DFT results

Formula & Symmetry & Case & Method & Remark & Result & expt. \\
\hline
PdTeSe & P3m1 & (0001) biaxial strain, ε = +3% & PBE+D3(BJ) & - & out-of-plane strain ε$_⊥$ for the (0001) orientation -3.623 % & - \\
Zn$_3$SnTe$_4$ & P4/mmm & - & PET-OMAD-S (machine-learned potential) & - & lowest ω$_{opt}$(Γ) (< 0 if imaginary) -34.02 cm-1 & - \\
Lu$_2$F$_3$Cl$_3$ & P$\bar{6}$m2 & - & PET-MAD-S 1.6 (machine-learned potential) & - & lowest ω$_{opt}$(Γ) (< 0 if imaginary) -151.6 cm-1 & - \\
Ti$_2$V$_2$Mn$_2$FeCo & P4mm & -2% axial strain in the [001] direction & SevenNet-0 (machine-learned potential) & - & strain energy 3.005 meV atom⁻¹; axial stress under uniaxial loading (tensile positive) -3.976 GPa & - \\
ZrTiO4 & I-4m2 & +1.6% biaxial strain in the (001) plane & rigid-ion Morse (force field) & - & cell volume per atom 13.1 Å³/atom & - \\
MnBiSbTe$_4$ & - & sheet & MS2 & - & electron affinity χ 4.09 eV & - \\
LiMoP$_2$O$_8$ & P2$_1$/c & - & PBE & - & largest single-site spin moment (m$_{max}$) 0.849 μB & - \\
ordered AlP$_{0.8}$As$_{0.2}$ & R3m & - & PET-MAD-S 1.6+D3(BJ) (machine-learned potential) & - & elastic stiffness constant C$_{44}$ 41.14 GPa & - \\
SrAl$_4$ & I4/mmm & -1.5% axial strain in the [001] direction & PET-MAD-S 1.6 (machine-learned potential) & - & strain energy 1.382 meV atom⁻¹; axial stress under uniaxial loading (tensile positive) -1.300 GPa & - \\
Mn$_3$SnN & Pm$\bar{3}$m & - & HSE06 & - & largest single-site spin moment (m$_{max}$) 3.297 μB & Mn3SnN (T1 tetragonal (c/a > 1)): ordered moment 3.5 μB (for Mn, Mn(III) site, approximate, preliminary data, neutron diffraction) \\
Al$_3$As$_2$Sb & P3m1 & - & MACE-MPA-0 (machine-learned potential) & - & cell volume per atom 25.2 Å³/atom & - \\
FeIr$_6$Pt & P4/mmm & - & PBE & - & cell volume per atom 14.3 Å³/atom & - \\
InAl$_6$P$_2$Sb$_5$ & R3m & - & MACE-MPA-0 (machine-learned potential) & - & ΔH$_f$ -0.20 eV atom⁻¹ & - \\
Pd$_4$Co$_2$Si$_3$ & Amm2 & moments aligned ferromagnetically & PBEsol & - & near-Fermi-level density of states (DOS, window half-width ≈ 0.2 eV) 0.607 states/eV per atom; spin polarization around the Fermi energy -19.38 %; largest single-site spin moment (m$_{max}$) 0.362 μB & - \\
Ga$_2$AlN$_3$ & Immm & -3% axial strain in the [100] direction & PBEsol & without LO-TO splitting & highest phonon wavenumber at q = 0 (without LO–TO splitting) 635 cm-1 & - \\
HfPtS$_2$Se$_2$ & P2/m & shear strain of +2.25% between the [001] and [010] directions & GW (G0W0@PBE) & - & theoretical E$_{gap}$ 1.15 eV & - \\